Computed values

HSE06//r²SCAN+rVV10 gives a reconstruction of the F-bearing fluorinated (1̄11) facet of m-HfO₂, with 0.8 O removed per nm² and 2 F put in place of each (1.31 nm² surface cell) (remark: a rebuilt layer, which a real surface needn't reach) an E_vac(modified) − E_vac(unmodified), each relative to the potential deep in the slab of 0.46 eV.
rev-vdW-DF2//r²SCAN+rVV10 predicts that Si(100)-(2×1), with one H on each dimer atom, after replacing 0.8 H per nm² by Br (1.18 nm² cell) (remark: r2SCAN+rVV10 missed its lab check on level shifts) has an E_vac(modified) − E_vac(unmodified), each relative to the potential deep in the slab of 0.19 eV.